r2SCAN + spin-orbit coupling predicts that p-type carriers in aphthitalite (tripotassium sodium disulfate) (remark: The holes are so heavy that they may hop rather than move in bands, which the calculation assumes) has a 900 K Seebeck coefficient when doped to 1e+18 carriers per cubic centimeter of 889 uV/K, a 900 K Seebeck coefficient when doped to 1e+19 carriers per cubic centimeter of 691 uV/K, a 900 K Seebeck coefficient when doped to 1e+20 carriers per cubic centimeter of 492 uV/K and a 900 K Seebeck coefficient when doped to 1e+21 carriers per cubic centimeter of 294 uV/K.
r2SCAN+rVV10 predicts that mitrofanovite Pt₃Te₄ (at 600 K) has a v_median of heat carriers along the axis of smallest κ of 0.86 km/s and a τ_median of heat carriers along the axis of smallest κ of 36 ps.
r2SCAN gives B1 hafnium carbide a Drude plasma frequency of 3.7 eV, a r.m.s. band velocity at the Fermi level of 0.74 ×10⁶ m/s, an Allen–Dynes logarithmically averaged phonon energy of 39 meV, a ħω̄_2 of 52 meV, a λ⟨ω²⟩ of 510 meV² and a phonon energy at which the cumulative electron-phonon coupling λ(ω) reaches half its total of 58 meV.
r2SCAN gives Bi₂OS₂ in Cmc2₁, orthorhombic (at 300 K) a κL along a of 2.0 W m-1 K-1, a b-direction phonon thermal conductivity kph of 0.89 W m-1 K-1 and a lattice thermal conductivity κl in the c direction of 0.93 W m-1 K-1.
r2SCAN gives EuSnTeO6 in P312 a phonon contribution to the Helmholtz free energy (T = 50 K) of 63 meV atom⁻¹, a phonon contribution to the Helmholtz free energy (T = 100 K) of 61 meV atom⁻¹, a phonon contribution to the Helmholtz free energy (T = 200 K) of 50 meV atom⁻¹, a phonon contribution to the Helmholtz free energy (T = 298 K) of 32 meV atom⁻¹, a phonon contribution to the Helmholtz free energy (T = 600 K) of -60 meV atom⁻¹ and a phonon contribution to the Helmholtz free energy (T = 1000 K) of -237 meV atom⁻¹.
r2SCAN predicts that aluminium cyclohexaphosphate (aluminum metaphosphate) has a root-mean-square displacement of aluminum atoms along a at 298 K of 0.069 angstrom, a root mean square displacement (RMSD) of Al along the crystallographic b axis at 298 K of 0.072 angstrom, an rms vibrational amplitude of aluminum in the c direction at 298 K of 0.070 angstrom, a root-mean-square displacement of phosphorus atoms along a at 298 K of 0.075 angstrom, a root mean square displacement (RMSD) of P along the crystallographic b axis at 298 K of 0.072 angstrom and an rms vibrational amplitude of phosphorus in the c direction at 298 K of 0.071 angstrom.
r2SCAN predicts that CaYCuS₃ in Cmcm, orthorhombic has an average LO phonon energy of 36 meV.
r2SCAN + spin-orbit coupling predicts that TlLuS2 in R-3m has an undoped Seebeck coefficient at 900 K of 232 uV/K.
r2SCAN gives Zn₂SnSiAs₄ in I-42m, tetragonal (at 300 K) a κL along a of 18 W m-1 K-1, a b-direction phonon thermal conductivity kph of 18 W m-1 K-1 and a lattice thermal conductivity κl in the c direction of 15 W m-1 K-1.
r2SCAN+U gives PbFeP₂O₇ in P2₁/c, monoclinic (at 600 K) a lattice thermal conductivity of 0.93 W m-1 K-1, a lattice contribution to thermal conductivity in the isotopically pure limit of 0.93 W m-1 K-1, a lattice thermal conductivity κL for 100 nm grains of 0.89 W m-1 K-1, a lattice thermal diffusivity of 0.34 mm²/s, a constant-volume volumetric heat capacity ρc_v of 2.75 MJ/(m³ K) and a heat-capacity-weighted anharmonic linewidth-to-frequency ratio in percent of 6.9.
r2SCAN predicts that HoCo2Si2 in I4/mmm has a temperature coefficient of resistivity at 300 K of 0.40 % per K, an electrical resistivity at 77 K of 1.5 μΩ-cm, a 8 nm wire resistivity at 300 K along the best of three axes of 18 μΩ-cm, a current-weighted electron mean free path at 300 K of 13 nm, a Drude scattering time τ at 300 K of 23 fs and a carrier thermal conductivity at 300 K according to the Wiedemann–Franz law of 58 W m-1 K-1.
r2SCAN gives FeGeOS in Pca2₁, orthorhombic a max. phonon frequency of 658 cm⁻¹, a highest zone-centre LO frequency of 655 cm⁻¹, an average phonon wavenumber of 230 cm⁻¹, a Debye temperature ΘD based on the mean phonon frequency ⟨ω⟩ of 442 K, a largest phonon DOS gap of 65 cm⁻¹ and an E_ZPE of 42.9 meV atom⁻¹.
r2SCAN+rVV10 predicts that TaOI₂ in C2/m, monoclinic has an average vibrational frequency of the tantalum atoms of 150 cm⁻¹, an average vibrational frequency of the oxygen atoms of 398 cm⁻¹ and an average vibrational frequency of the iodine atoms of 105 cm⁻¹.
HSE06 + spin-orbit coupling gives p-type carriers in Cu₂ScGaO₄ in P-3m1, trigonal a largest ratio of power factor to scattering time at 300 K of 43 ×10¹⁰ W/(m K² s), a largest ratio of power factor to scattering time at 600 K of 75 ×10¹⁰ W/(m K² s) and a largest ratio of power factor to scattering time at 900 K of 94 ×10¹⁰ W/(m K² s).
r2SCAN predicts that YAl2Ge2 in P-3m1 has a frequency-pressure slope of the highest phonon mode of 6.0 cm-1/GPa, a mode Grüneisen parameter γ of the highest optical phonon of 1.54, a minimum phonon Gruneisen parameter with a low-frequency cutoff of 50 cm-1 of 1.1 and a bulk modulus (K) of 78 GPa.
HSE06 + spin-orbit coupling gives p-type carriers in Ba₂Hf₃O₈ in C2/m, monoclinic a largest ratio of power factor to scattering time at 300 K of 23 ×10¹⁰ W/(m K² s), a largest ratio of power factor to scattering time at 600 K of 31 ×10¹⁰ W/(m K² s) and a largest ratio of power factor to scattering time at 900 K of 31 ×10¹⁰ W/(m K² s).
r2SCAN+U predicts that ilmenite-type sodium manganese trichloride (at 300 K) has a phonon frequency below which 50% of the heat is carried for a grain size of 100 nm of 48 cm⁻¹ and a phonon frequency below which 90% of the heat is carried for a grain size of 100 nm of 134 cm⁻¹.
r2SCAN gives Al₂S₃ (aluminum sulfide) in Cc, monoclinic (at 300 K) a frequency ω at which the normalized cumulative κL reaches 50% of 59 cm⁻¹ and a frequency ω at which the normalized cumulative κL reaches 90% of 150 cm⁻¹.
r2SCAN predicts that PtSi₃P₂ in P1, triclinic (at 300 K) has a lattice thermal conductivity of 28 W m-1 K-1, a lattice contribution to thermal conductivity in the isotopically pure limit of 29 W m-1 K-1, a lattice thermal conductivity κL for 100 nm grains of 8.0 W m-1 K-1, a lattice thermal diffusivity of 14 mm²/s, a constant-volume volumetric heat capacity ρc_v of 1.98 MJ/(m³ K) and a heat-capacity-weighted anharmonic linewidth-to-frequency ratio in percent of 0.34.
r2SCAN + spin-orbit coupling gives TmCuGe in P6₃/mmc, hexagonal (remark: The undoped crystal's own electrons and holes change the coefficient by 10 μV/K or more up to 10²¹ per cm³ at 300 K, up to 10²¹ at 600 K and up to 10²¹ at 900 K, and the second set's often at heavier doping and lower temperature too. Those values, of which some even have their sign reversed, hang on the overlap, and on giving electrons and holes the same relaxation time. r2SCAN can close a real gap. In the DFT code and without spin-orbit coupling, HSE06 gives these bands no gap) an intrinsic Seebeck coefficient at 300 K with DOS scattering of 25 uV/K, an intrinsic Seebeck coefficient at 600 K with DOS scattering of 34 uV/K and an intrinsic Seebeck coefficient at 900 K with DOS scattering of 37 uV/K.
r2SCAN gives LaCuO₂ in P6₃/mmc, hexagonal (at 300 K) a κL along a of 13 W m-1 K-1, a b-direction phonon thermal conductivity kph of 13 W m-1 K-1 and a lattice thermal conductivity κl in the c direction of 16 W m-1 K-1.
r2SCAN predicts that Zr2Zn3Ga3 in Pmmm has a temperature coefficient of resistivity at 300 K of 0.36 % per K, an electrical resistivity at 77 K of 1.4 μΩ-cm, a 8 nm wire resistivity at 300 K along the best of three axes of 29 μΩ-cm, a current-weighted electron mean free path at 300 K of 16 nm, a Drude scattering time τ at 300 K of 17 fs and a carrier thermal conductivity at 300 K according to the Wiedemann–Franz law of 74 W m-1 K-1.
HSE06 + spin-orbit coupling predicts that AgAlSnTe₄ in I-4, tetragonal has an intrinsic Seebeck coefficient at 600 K with DOS scattering of 19 uV/K and an intrinsic Seebeck coefficient at 900 K with DOS scattering of -124 uV/K.
r2SCAN+rVV10 gives GeSe₂ (germanium diselenide) in Fdd2, orthorhombic (at 300 K) a third- to second-order force ratio F3/F2 in percent at classical thermal displacements of 18, a percentage contribution of four-phonon processes to the scattering of heat-carrying phonons of 26 and a percent of lattice heat conduction due to interband phonon tunneling of 30.
HSE06 + spin-orbit coupling predicts that p-type carriers in CaNbO₂N (calcium niobium oxynitride) in Pmc2₁, orthorhombic has a 600 K Seebeck coefficient when doped to 1e+18 carriers per cubic centimeter of 696 uV/K, a 600 K Seebeck coefficient when doped to 1e+19 carriers per cubic centimeter of 498 uV/K, a 600 K Seebeck coefficient when doped to 1e+20 carriers per cubic centimeter of 302 uV/K and a 600 K Seebeck coefficient when doped to 1e+21 carriers per cubic centimeter of 125 uV/K.
r2SCAN+U gives harmunite (calcium ferrite) a root-mean-square displacement of Ca along one axis at 0 K of 0.045 angstrom, a root-mean-square displacement of Fe along one axis at 0 K of 0.038 angstrom and a root-mean-square displacement of O along one axis at 0 K of 0.053 angstrom.
r2SCAN predicts that CuAl in C2/m has a ρ(300 K) of 6.9 μΩ-cm. Experiment gives CuAl (body-centered orthorhombic) a resistivity of 11.4 μΩ cm.
r2SCAN predicts that AgMnIn₄S₈ in R3m, rhombohedral (at 600 K) (remark: metallic, and in good metals electrons carry most of the heat; the lattice part leaves out scattering by electrons, so may be too high) has an intragrain lattice thermal conductivity along a for a grain size of 100 nm of 0.91 W m-1 K-1, an intragranular κ_lat along the b axis (grain size 100 nm) of 0.91 W m-1 K-1 and a phonon thermal conductivity in the c direction inside one 100 nm grain of 0.87 W m-1 K-1.
r2SCAN+rVV10 and r2SCAN predicts that AgIn5Se4S4 in P-42m (remark: signs depend on the cell's orientation) has a piezoelectric constant e14 of 0.26 C m⁻² and a piezoelectric constant e36 of 0.30 C m⁻².
r2SCAN predicts that Cu2FeInS4 in I-42m has a specific heat cv at 298 K of 0.426 J/g·K.
r2SCAN gives ZnInAlS4 in I-4 an rms vibrational amplitude of zinc in the c direction at 298 K of 0.116 angstrom, a 298 K rms displacement ⟨u_⊥c²⟩^(1/2) of zinc atoms of 0.108 angstrom, an rms vibrational amplitude of indium in the c direction at 298 K of 0.111 angstrom, a 298 K rms displacement ⟨u_⊥c²⟩^(1/2) of indium atoms of 0.100 angstrom, an rms vibrational amplitude of aluminum in the c direction at 298 K of 0.092 angstrom and a 298 K rms displacement ⟨u_⊥c²⟩^(1/2) of aluminum atoms of 0.104 angstrom.
r2SCAN predicts that ZrNi2Al5 in I4/mmm has a ρ(300 K) of 14.0 μΩ-cm.